Compound; Symmetry; Case; Theory; Remark; Result
monoclinic Al6As6GaSb; Cm; neutral H in an interstitial position (H_i), 42-atom cell, from the pure elements; SOGGA; doubtful: it includes the strain energy of another functional's geometry; energy of formation 1.3 eV
rhombohedral MgSe5Te2Zn6; R3m; neutral Zn monovacancy (V_Zn) (site 2 of 6), 42-atom cell; AM05; -; maximum local spin moment 0.001 μ_B
tetragonal MoPd7 intermetallic; I4/mmm; (1 0 0) facet, 5.8 Å film; HSE06; -; theoretical band gap 0.0 eV
LaMn2GeSi; I4mm; Re substituting for Mn, 1 in 10; r2SCAN; -; "electronic density of states near the Fermi level (within about 0.4 eV) 0.555 states/eV per atom; spin polarization P close to the Fermi level -27.98 %; total spin moment per cell 33.98 μ_B; maximum local spin moment 3.879 μ_B"
TaW2; P21/m; -; LDA; -; electronic density of states near the Fermi level (within about 0.4 eV) 0.429 states/eV per atom
cubic MgYPdAu intermetallic; F-43m; (1 1 0) facet, 11.9 Å film; optB86b-vdW; doubtful: it includes the strain energy of another functional's geometry; surface formation energy 1.2 J/m²
cubic CrRu2Be intermetallic; Fm-3m; -; PBEsol; -; cell volume per atom 12 A^3/atom
MgZnS2; Pmc21; (010) surface, 20.3 Å film; HSE06; -; theoretical E_g (direct) 3.795 eV